At the hybrid DFT (HSE06) level, B4PAs2Sb (space group Pmm2) shows a computed smallest direct gap of 1.419 eV and a hole mass (harmonic mean over directions) of 0.258 m_e.
According to DFT (PBEsol), ordered AlAs₀.₅Sb₀.₅ (space group Pmn2₁) has a computed smallest direct gap of 0.826 eV.
At the DD-r2SCANH level, Cs2HgClBr3 (space group Immm) (-1% biaxial strain in the (100) plane) shows a computed smallest direct gap of 4.365 eV.
According to evGW0@r2SCAN, RbMgAuTe₂ (space group Cmme) has a computed smallest direct gap of 3.482 eV.
At the hybrid DFT (HSE06) level, YGe2NbO8 (space group I-4) shows a computed smallest direct gap of 4.632 eV and a hole mass (harmonic mean over directions) of 1.546 m_e.
According to MS1, palmierite-type Ba₃Nb₂O₈ (space group R3̄m) ((101̄0) biaxial strain, ε = -2%) has a computed smallest direct gap of 5.346 eV.
According to HISS, Sc3In2YN6 (space group P-3m1) has a computed smallest direct gap of 3.095 eV.
At the HSE06+D3(BJ) level, SbNS₂F₆ (space group C2/m) shows a computed smallest direct gap of 3.521 eV.
At the hybrid DFT (HSE06) level, Mg₄Nb₂O₉ (space group P6₃/m) shows a computed smallest direct gap of 5.594 eV.
At the hybrid DFT (HSE06) level, ordered YSc₀.₅In₀.₅N₂ (space group Pmmm) (P = 2.5 GPa) shows a computed smallest direct gap of 1.763 eV.
At the r2SCAN+rVV10 level, CdHfN₂ (space group P3m1) shows a computed smallest direct gap of 1.462 eV.
At the DFT (r2SCAN) level, BaTiO₃ (barium titanate) (space group Amm2) shows a computed smallest direct gap of 3.091 eV. Measurements on BaTiO3 (tetragonal, P4mm) find a smallest direct gap of 3.05 eV (single crystal, 298 K, from k^2 extrapolation, optical absorption edge).
At the DFT (PBEsol) level, Mg₃Zn₃S₄Te₂ (space group P3m1) (remark: doubtful: the gap is so narrow that the bands may be crossed or inverted) shows a computed smallest direct gap of 0.109 eV.
According to DD-r2SCANH, LuNbO₄ (lutetium niobate) (space group P2/c) has a computed smallest direct gap of 5.992 eV.
According to hybrid DFT (HSE06), RbSc₂Br₇ (space group Cmmm) has a computed smallest direct gap of 2.999 eV.
At the hybrid DFT (HSE06) level, Ag₃AsSe₄ (space group P4̄3m) (remark: doubtful) shows a computed smallest direct gap of 0.674 eV.